DFT results

compound & system & method & remark & result \\
\hline
oxidative attack of HO$_{2}$⁻ on the Si–Si bond of the SiH$_{2}$(SiH$_{3}$)–SiH$_{3}$ cluster model of Si in water & stepwise oxidative pathway, 1 M etchant, 6 added explicit waters & LC-ωPBE-D3(BJ)/SMD//B3LYP-D4 & this method missed its lab check; the change with temperature is unreliable & log10 of the reaction rate per bond in 1/s from the Eyring equation at 80 °C with 1 M etchant -1.3 \\
the aqueous cleavage of the Sc-O bond of ScF2(H2O)-OSc(OH)2(H2O) (a cluster model of Sc2O3) by HF2⁻ & 3 further explicit waters, etchant at 1 mol/L, a path on which the metal first binds the new group & ωB97M-V/C-PCM//B3LYP-D4 & this method missed its lab check; the change with temperature is unreliable; the metal has fewer neighbors than in many solids, so may react far more easily than its film; the metal may hold too few waters; ωB97M-V's barriers on metals are below measured ones; forms with a further bridge, which can be much lower, were left out & log10 of the reaction rate per bond in 1/s from the Eyring equation at 80 °C with 1 M etchant 6.0 \\
Ge-N bond-breaking reaction in wet etching of an oxidized germanium nitride surface (modeled as the cluster GeF$_{3}$-NHGe(OH)$_{3}$) by aqueous HF$_{2}$⁻ & microsolvated by 3 extra waters, 1 mol/L etchant, associative route & LC-ωPBE-D3(BJ)/SMD//B3LYP-D4 & this method missed its lab check; the change with temperature is unreliable & log10 of the reaction rate per bond in 1/s from the Eyring equation at 80 °C with 1 M etchant 5.4 \\
acid-hydrolytic rupture of the Si–N linkage of SiF$_{3}$-NHSiH$_{3}$ (a molecular model of silicon nitride) by H$_{3}$O⁺ in aqueous media & 1 further explicit water, etchant at 1 mol/L, associative path & LC-ωPBE-D3(BJ)/SMD//B3LYP-D4 & this method missed its lab check; the change with temperature is unreliable; with so few waters the barrier may be far off; ωB97M-V's Si-N barriers are far below those from measured etch rates & log10 of the reaction rate per bond in 1/s from the Eyring equation at 80 °C with 1 M etchant 3.4; log10 of the reaction rate per bond in 1/s from the Eyring equation at 160 °C with 1 M etchant 4.1 \\
the aqueous cleavage of the Si-O bond of Si(OSiH3)(OH)2-OSiH3 (a cluster model of SiO2) by HF2⁻ & 1 further explicit water, etchant at 1 mol/L, associative path & PBE0-D3(BJ)/SMD//B3LYP-D4 & this method missed its lab check; the change with temperature is unreliable; with so few waters the barrier may be far off & log10 of the reaction rate per bond in 1/s from the Eyring equation at 80 °C with 1 M etchant 4.3 \\
breaking of the In-N bond in a cluster model of InN, In(OH)$_{2}$(H$_{2}$O)-NH$_{2}$, on reaction with HBr in the aqueous phase & reactants plus 3 explicit H2O, preformed etchant complex conc. 1 M, incoming group attaches to the metal first & r²SCAN-D4/SMD//B3LYP-D4 & this method missed its lab check; the change with temperature is unreliable; the metal has fewer neighbors than in many solids, so may react far more easily than its film; the metal may hold too few waters; ωB97M-V's barriers on metals are below measured ones & lg(k/s⁻¹) per bond from Eyring theory at 80 °C and c(preassociated etchant) = 1 mol/L 5.6 \\
aqueous cleavage of the Si-O bond of SiH-O at a corner of the cage Si4O6, whose other corners bear H (a cluster model of hydrogen silsesquioxane) by F⁻ & microsolvated by 3 extra waters, 1 mol/L etchant, associative route & r²SCAN-D4/SMD//B3LYP-D4 & this method missed its lab check; the change with temperature is unreliable; rough, as its top isn't a saddle & log10 of the reaction rate per bond in 1/s from the Eyring equation at 80 °C with 1 M etchant 6.0 \\
the aqueous oxidation of the Si-Si bond of SiH2(OH)-SiH3 (a cluster model of silicon) by ClO⁻ & 3 further explicit waters, etchant at 1 mol/L, one-step oxidation & PBE0-D3(BJ)/SMD//B3LYP-D4 & this method missed its lab check; the change with temperature is unreliable; only the oxidant's O transfer was searched, and its Cl transfer may be much faster & log10 of the reaction rate per bond in 1/s from the Eyring equation at 80 °C with 1 M etchant 5.2 \\
the aqueous oxidation of the Si-H bond of SiH-H on an edge of a ten-atom cage cut from silicon and capped with H, as on a (100) face (a cluster model of silicon) by H2O2 with NH3 & 3 further explicit waters, etchant at 1 mol/L, its parts already together, multistep oxidation & ωB97M-V/C-PCM//B3LYP-D4 & this method missed its lab check; the change with temperature is unreliable; probably too high, as this functional overestimates saddles with a long O-O bond & lg(k/s⁻¹) per bond from Eyring theory at 80 °C and c(preassociated etchant) = 1 mol/L -5.8 \\
reaction of aqueous HF$_{2}$⁻ with SiH(NH$_{2}$)$_{2}$-H (H-rich nitride or polysilazane cluster) that breaks the Si-H bond & microsolvated by 3 extra waters, 1 mol/L etchant, associative route & r²SCAN-D4/SMD//B3LYP-D4 & this method missed its lab check; the change with temperature is unreliable; probably overstates the barrier, as another protonated group would leave first & log10 of the reaction rate per bond in 1/s from the Eyring equation at 80 °C with 1 M etchant 0.4 \\
reaction of InF$_{2}$(H$_{2}$O)–OIn(OH)$_{2}$(H$_{2}$O) (model compound for In$_{2}$O$_{3}$) with HF and the H$_{3}$O⁺ ion that cleaves the In–O linkage in water & reactants plus 3 explicit H2O, preformed etchant complex conc. 1 M, incoming group attaches to the metal first & PBE0-D3(BJ)/SMD//B3LYP-D4 & this method missed its lab check; the change with temperature is unreliable; the metal has fewer neighbors than in many solids, so may react far more easily than its film; the metal may hold too few waters; ωB97M-V's barriers on metals are below measured ones; forms with a further bridge, which can be much lower, were left out & lg(k/s⁻¹) per bond from Eyring theory at 80 °C and c(preassociated etchant) = 1 mol/L 5.1 \\
Cd-S hydrolysis step in acidic wet etching of CdS (modeled by the Cd(OH)(H$_{2}$O)$_{2}$-SH cluster) with aqueous H$_{3}$O⁺ & 3 extra explicit H2O, [etchant] = 1 M, hydrolysis pathway & ωB97M-V/C-PCM//B3LYP-D4 & this method missed its lab check; the change with temperature is unreliable; the metal has fewer neighbors than in many solids, so may react far more easily than its film; the metal may hold too few waters; ωB97M-V's barriers on metals are below measured ones & log10 of the reaction rate per bond in 1/s from the Eyring equation at 80 °C with 1 M etchant 5.0; log10 of the reaction rate per bond in 1/s from the Eyring equation at 160 °C with 1 M etchant 6.5 \\
aqueous oxidation of the Si-H bond of Si-H at a corner of a ten-atom cage cut from silicon and capped with H, as on a (111) face (a cluster model of silicon) by H2O2 with NH3 & nonconcerted oxidation, 3 additional explicit H₂O, 1 M preformed etchant complex & ωB97M-V/C-PCM//B3LYP-D4 & this method missed its lab check; the change with temperature is unreliable; probably too high, as this functional overestimates saddles with a long O-O bond & lg(k/s⁻¹) per bond from Eyring theory at 80 °C and c(preassociated etchant) = 1 mol/L -7.1 \\
aqueous-phase scission of the Si-O linkage by H$_{3}$PO$_{4}$ with H$_{3}$O⁺ in the Si(CH$_{3}$)$_{3}$-OSiH$_{3}$ cluster representing a low-κ organosilicate dielectric & microsolvated by 3 additional H2O, c(preassociated etchant) = 1 mol/L, direct path without an adduct & r²SCAN-D4/SMD//B3LYP-D4 & this method missed its lab check; the change with temperature is unreliable & lg(k/s⁻¹) per bond from Eyring theory at 80 °C and c(preassociated etchant) = 1 mol/L -3.7; lg(k/s⁻¹) per bond from Eyring theory at 160 °C and c(preassociated etchant) = 1 mol/L -2.4 \\
aqueous cleavage of the Si-C bond of Si(OH)F2-CH2SiH3 (a cluster model of SiC or SiCO) by F⁻ with NH4⁺ & explicit solvation by 3 extra waters, 1 molar etchant in preassociated form, associative channel & r²SCAN-D4/SMD//B3LYP-D4 & this method missed its lab check; the change with temperature is unreliable; B3LYP-D4 and ωB97M-V disagree, so the saddle may be misplaced & lg(k/s⁻¹) per bond from Eyring theory at 80 °C and c(preassociated etchant) = 1 mol/L -6.9 \\
aqueous cleavage of the B-O bond of [BF3-OSiH3]⁻ (a cluster model of borosilicate glass) by acid hydrolysis with H3O⁺ & 3 additional explicit water molecules, 1 M etchant, direct pathway without adduct formation & PBE0-D3(BJ)/SMD//B3LYP-D4 & this method missed its lab check; the change with temperature is unreliable & log10 of the reaction rate per bond in 1/s from the Eyring equation at 80 °C with 1 M etchant -4.4; log10 of the reaction rate per bond in 1/s from the Eyring equation at 160 °C with 1 M etchant -2.5 \\
aqueous cleavage of the Ge-O bond of Ge(GeH3)(OH)2-OGeH3 (a cluster model of germanium's native oxide) by acid hydrolysis with H3O⁺ & microsolvated by 3 extra waters, 1 mol/L etchant, associative route & LC-ωPBE-D3(BJ)/SMD//B3LYP-D4 & this method missed its lab check; the change with temperature is unreliable; probably too high, as the hydronium must stay beside the bond & log10 of the reaction rate per bond in 1/s from the Eyring equation at 80 °C with 1 M etchant 4.2; log10 of the reaction rate per bond in 1/s from the Eyring equation at 160 °C with 1 M etchant 3.8 \\
aqueous oxidation of the Si-H bond of Si-H on the dimer of a nine-atom cage cut from Si(100) and capped with H (a cluster model of silicon) by peracetic acid & one-step oxidation, [etchant] = 1 M, 3 extra explicit H2O & PBE0-D3(BJ)/SMD//B3LYP-D4 & this method missed its lab check; another saddle is lower in this method & log10 of the reaction rate per bond in 1/s from the Eyring equation at 25 °C with 1 M etchant -7.6 \\
the aqueous cleavage of the Si-C bond of Si(OH)3-CH3 (a cluster model of a low-k organosilicate) by HF2⁻ & 6 further explicit waters, etchant at 1 mol/L, associative path & ωB97M-V/C-PCM//B3LYP-D4 & this method missed its lab check; the change with temperature is unreliable & log10 of the reaction rate per bond in 1/s from the Eyring equation at 80 °C with 1 M etchant -11.3 \\
wet chemical oxidation of the Si-Si bond of Si(SiH$_{3}$)$_{2}$(OH)-SiH$_{3}$ (Si cluster model) with aqueous H$_{2}$O$_{2}$ & stepwise oxidative pathway, 1 M etchant, 4 added explicit waters & PBE0-D3(BJ)/SMD//B3LYP-D4 & this method missed its lab check; the change with temperature is unreliable & log10 of the reaction rate per bond in 1/s from the Eyring equation at 80 °C with 1 M etchant -0.8 \\
aqueous-phase peracetic acid oxidation of the Si-Ge bond in a SiF$_{3}$-Ge(SiH$_{3}$)$_{3}$ cluster representing SiGe & stepwise oxidative pathway, 1 M etchant, 3 added explicit waters & LC-ωPBE-D3(BJ)/SMD//B3LYP-D4 & this method missed its lab check; the change with temperature is unreliable; ωB97M-V's barriers for Ge and SiGe are far above those from measured etch rates & log10 of the reaction rate per bond in 1/s from the Eyring equation at 80 °C with 1 M etchant 3.4 \\
aq. H$_{2}$O$_{2}$ oxidation of Ge(OH)F$_{2}$-SiH$_{3}$ (Ge-Si bond, SiGe cluster model) & stepwise oxidative pathway, 1 M etchant, 3 added explicit waters & ωB97M-V/C-PCM//B3LYP-D4 & this method missed its lab check; the change with temperature is unreliable; probably too high, as this functional overestimates saddles with a long O-O bond; ωB97M-V's barriers for Ge and SiGe are far above those from measured etch rates & log10 of the reaction rate per bond in 1/s from the Eyring equation at 80 °C with 1 M etchant -0.2 \\
aqueous-phase Si–N bond breaking by NH$_{3}$ in silicon nitride modeled by the Si(NH$_{2}$)$_{3}$-NH$_{2}$ cluster & microsolvated by 3 extra waters, 1 mol/L etchant, associative route & PBE0-D3(BJ)/SMD//B3LYP-D4 & this method missed its lab check; the change with temperature is unreliable; ωB97M-V's Si-N barriers are far below those from measured etch rates & log10 of the reaction rate per bond in 1/s from the Eyring equation at 80 °C with 1 M etchant 2.5 \\
the aqueous cleavage of the B-N bond of B(NH2)(OH)-NHB(NH2)2 (a cluster model of boron nitride) by water (helped by H3PO4) & 3 further explicit waters, etchant at 1 mol/L, associative path & ωB97M-V/C-PCM//B3LYP-D4 & this method missed its lab check; the change with temperature is unreliable; probably overstates the barrier, as another protonated group would leave first & log10 of the reaction rate per bond in 1/s from the Eyring equation at 80 °C with 1 M etchant 2.8; log10 of the reaction rate per bond in 1/s from the Eyring equation at 160 °C with 1 M etchant 2.5 \\